Formula; Space group; System; Functional; Result
rutile RuO2; -; +5.4% shear strain between [110] and [001]; revTPSS; density of states within about 0.2 eV of the Fermi energy 0.550 states/eV per atom
Ti3Mo2Ge3C8; P3m1; on the lattice of Ti3Mo2Si3C8; SCAN; density of states within about 0.4 eV of the Fermi energy 0.284 states/eV per atom
ZrIr2Zn; P4/mmm; -; PBEsol; lowest optical-branch frequency at the BZ center (negative for an imaginary mode) 122.1 cm^-1
Al2In2N2PAs; Pmm2; +2% biaxial strain in the (100) plane; r²SCAN; theoretical E_gap 0.00 eV